DFT results

Calculations on the In5P3Te3(010) surface (space group Pc) with r2SCAN (remark: on (010), next to In and Te) yield an activation barrier E_a for dissociative adsorption of H2(g) calculated with the r2SCAN functional of 0.946 eV, a r2SCAN activation energy for dissociation of adsorbed H2 of 1.01 eV, a r2SCAN TS energy for H2 dissociation relative to the gas-phase molecule and clean surface of 0.95 eV and a r2SCAN dissociative adsorption energy of H2 (adjacent fragments) of 0.24 eV.
With r2SCAN, we obtain for the Be2PN3(100) surface (space group Cmc21) a surface energy of 1.66 J m⁻².
Calculations on the (001) surface of NiCu4Al5 (space group C2/m) (no spin) with r2SCAN yield a surface energy of 1.64 J m⁻².
With RPBE, we obtain for the (100) surface of BaRu2Ge2 (space group I4/mmm) (slab: large) an adsorption energy of atomic hydrogen at the GGA-RPBE level of -0.658 eV, a RPBE-calculated adsorption energy E_ads for CO of -2.33 eV and a RPBE adsorption energy of H relative to that of CO of 1.68 eV.
Calculations on a neutral gallium-site vacancy (V_Ga) in Cr2GaC MAX phase (at the Ga-rich extreme) with LDA yield an E_f of 1.55 eV.
With r²SCANh, we obtain for PbMg7Zn4O12 (space group P3m1) an atomic volume of 10.2 Å3/atom.
With r²SCAN+rVV10, we obtain for Na4AgCl5 (space group I4/m) an atomic volume of 21.4 Å3/atom.
With r2SCAN, we obtain for HoFe4P2 (space group P42/mnm) (remark: 4f moments left out) a maximum local moment m_max of 2.68 μB, a magnetic polarization J of 1.24 T, a magnitude of the spin polarization at the Fermi level of 64 % and an energy of the lowest non-ferromagnetic order relative to the ferromagnetic state of 43 meV per magnetic atom.
Calculations on HfCuSiAs (space group P4/nmm) with r2SCAN yield a B_0 of 136 GPa.
With r2SCAN, we obtain for Y4MgPd (space group F-43m) a formation energy E_f of the most favorable swap defect between two different elements of 0.84 eV.
With r2SCAN, we obtain for interstitial hydrogen (H_i) in Pt13B2 (space group P-1) an E_b of one added H atom of -0.08 eV, a volume change on inserting one H atom of 3.4 Å3 and a change in total magnetic moment of the cell on adding one H atom of 0.00 μB.
With r2SCAN, we obtain for AcIr2Ga4 (space group Pnma) a heat of formation of -0.68 eV/atom.
With r²SCAN+rVV10, we obtain for Bi3TeSe3 (space group P21/m) an elongation of the equilibrium crystal shape of 1.14, an equilibrium morphology flatness of 2.14, a percentage area of the main crystallographic form in the equilibrium habit of 41 %, a mean surface energy of the equilibrium morphology of 0.21 J m⁻², a formation energy E_f of 5 nm NPs of -0.205 eV/atom and a particle sphericity from the Wulff construction of 0.81.
With r2SCAN, we obtain for the MgP4(10-2) surface (space group P21/c) a surface energy of 0.90 J m⁻².
Calculations on C5H9ON (space group P21/c) with r²SCAN+rVV10 yield a heat of formation of -0.28 eV/atom.
Calculations on LuIrCu (space group Imma) with r2SCAN yield a signed spin polarisation of the current (majority +, minority −) of 0.00 %, a lowest plasma frequency ω_p along any direction of 3.88 eV, a maximum plasma frequency over all directions of 4.26 eV, a product of bulk resistivity and electron mean free path of 14.4 10⁻¹⁶ Ω m², a resistivity–mean free path product along the most favorable axis of 12.6 10⁻¹⁶ Ω m² and a ρλ figure of merit along the least favorable axis of 16.4 10⁻¹⁶ Ω m².